Q: What does harmonic transition-state theory on r²SCAN+rVV10//rev-vdW-DF2 give for the reaction Ti(CH3)2Cp2* + H* → Ti(CH3)Cp2* + CH4* on Si/Ti-terminated C54-TiSi2(131) (axes a < b < c) (remark: the same calculation in rev-vdW-DF2 missed its lab check on barriers; an adsorbate's ring lies on the surface, and has nearly left its metal; only an estimate, as no saddle converged)?
A: The common logarithm of the rate constant of the back reaction in s⁻¹ per site, at 300 °C and unit coverages is -6.0.

Q: What does harmonic transition-state theory on optB88-vdW//rev-vdW-DF2 give for the decomposition of surface-bound CH3CH2I to surface-bound CH3CHI and H on Rh(111) with 9.9 coadsorbed F atoms per nm² (in-plane cell area 1.01 nm²) (remark: the same calculation in rev-vdW-DF2 missed its lab check on clean surfaces' barriers; an adsorbed state may be short-lived)?
A: The common logarithm of the rate constant of the back reaction in s⁻¹ per site, at 300 °C and unit coverages is 8.7.

Task: estimate the harmonic transition-state theory on r²SCAN+rVV10//rev-vdW-DF2 result for the reaction CpH* → (Cp)* + H* on Ni-terminated δ-Ni2Si(100) (axes b < a < c) precovered with 15.3 Si per nm² (in-plane cell area 1.05 nm²) (remark: the same calculation in rev-vdW-DF2 missed its lab check on clean surfaces' barriers; the surface itself rearranges).
Answer: common logarithm of the rate constant of the back reaction in s⁻¹ per site, at 300 °C and unit coverages 6.7

Q: What does harmonic transition-state theory on rev-vdW-DF2 give for the reaction SiH3Cl* → SiH3* + Cl* on Ru/Si-terminated CsCl-type RuSi(110) precovered with 14.4 Si per nm² (in-plane cell area 0.97 nm²) (remark: this method missed its lab check on clean surfaces' barriers; the surface itself rearranges)?
A: The common logarithm of the rate constant of the back reaction in s⁻¹ per site, at 300 °C and unit coverages is -0.1.

Task: estimate the harmonic transition-state theory on r²SCAN+rVV10//rev-vdW-DF2 result for the cyclo[CH(SiI2)CHCHCHCH](a) → Cp(a) + SiI2(a) step on a CoSi2(110) slab with mixed Co–Si termination (remark: the same calculation in rev-vdW-DF2 missed its lab check on barriers; an adsorbate has partly split; further bonds break past the saddle).
Answer: common logarithm of the rate constant of the back reaction in s⁻¹ per site, at 300 °C and unit coverages 7.1

Q: What does harmonic transition-state theory on rev-vdW-DF2 give for the reaction MoCp(CO)2(NO)* + H* → Mo(CO)2(NO)* + CpH* on Mo(111) (remark: this method missed its lab check on barriers; the saddle is only one stage's, and another may be higher; DFT didn't follow the whole path)?
A: The common logarithm of the rate constant of the back reaction in s⁻¹ per site, at 300 °C and unit coverages is 4.5.

Q: What does harmonic transition-state theory on r²SCAN+rVV10//rev-vdW-DF2 give for the elementary step SiH3Cl* → SiH2Cl* + H* over Ni/Si-terminated NiSi(111) with 7.8 Ni adatoms per nm² (in-plane cell area 1.16 nm²) (remark: the same calculation in rev-vdW-DF2 missed its lab check on clean surfaces' barriers; an adsorbed state may be short-lived; the saddle is mainly another motion than the bond's breaking)?
A: The common logarithm of the rate constant of the back reaction in s⁻¹ per site, at 300 °C and unit coverages is 4.0.

Q: What does harmonic transition-state theory on r²SCAN+rVV10//rev-vdW-DF2 give for the reaction Pt(CH3)(Cp)* → Pt(Cp)* + CH3* on Pt(111) (remark: the same calculation in rev-vdW-DF2 missed its lab check on barriers)?
A: The common logarithm of the rate constant of the back reaction in s⁻¹ per site, at 300 °C and unit coverages is 7.5.

Q: What does harmonic transition-state theory on optB88-vdW//rev-vdW-DF2 give for SiH3CH3* dissociation into SiH2CH3* and H* on the Si-terminated (112) surface of tetragonal MoSi2 with 16.9 preadsorbed F atoms per nm² (in-plane cell area 1.24 nm²) (remark: the same calculation in rev-vdW-DF2 missed its lab check on clean surfaces' barriers; the surface itself rearranges; the layer rearranges into a higher form than its reference, and a lower one may exist; an adsorbed state may be short-lived; the layer has a lower arrangement that the search missed; may include a further rebuilding of the surface; only an estimate, as no saddle converged)?
A: The common logarithm of the rate constant of the back reaction in s⁻¹ per site, at 300 °C and unit coverages is 5.7.

Q: What does harmonic transition-state theory on optB88-vdW//rev-vdW-DF2 give for decomposition of adsorbed COH to adsorbed OH and adsorbed atomic carbon on Al/Co-terminated CoAl(110) (remark: the same calculation in rev-vdW-DF2 missed its lab check on barriers)?
A: The common logarithm of the rate constant of the back reaction in s⁻¹ per site, at 300 °C and unit coverages is 1.6.

Q: What does harmonic transition-state theory on optB88-vdW//rev-vdW-DF2 give for Si2H6* → 2 SiH3* on Si-terminated Mo3Si(110) with 3.7 N(CH3)2/nm² preadsorbed (in-plane cell area 1.35 nm²) (remark: the same calculation in rev-vdW-DF2 missed its lab check on clean surfaces' barriers; the layer rearranges into a higher form than its reference, and a lower one may exist; the search may have missed a lower arrangement of the layer)?
A: The common logarithm of the rate constant of the back reaction in s⁻¹ per site, at 300 °C and unit coverages is 12.3 and the log10 of the reactive sticking coefficient at 300 °C, neglecting site blocking by the layer is 0.0.

Q: What does harmonic transition-state theory on RPBE//rev-vdW-DF2 give for the dissociation of adsorbed Si3H8 into adsorbed SiH3SiH2 and SiH3 on the Si-terminated TaSi2(10-12) surface precovered with 11.8 silicon atoms per nm² (in-plane cell area 1.53 nm²)?
A: The common logarithm of the rate constant of the back reaction in s⁻¹ per site, at 300 °C and unit coverages is -12.5 and the base-10 logarithm of the reactive sticking coefficient at 300 °C is -19.7.